First-principles data

Cu-Cd compound Cu₇Cd (space group Fm3̄m) by r2SCAN → crystal density 9.249 g/cc, mean nearest-neighbor separation 2.605 Å, cell length a 7.369 Å, average distance from the Cd site to its 12 nearest neighbors 2.605 Å